Simulation summary

Within vdW-DF, CrMoFe (Cmmm) (remark: doubtful: it includes the strain energy of another functional's geometry) is found to have an energy of mixing from Cr2Fe and Mo2Fe in the Fmmm structure of -34.53 meV/atom.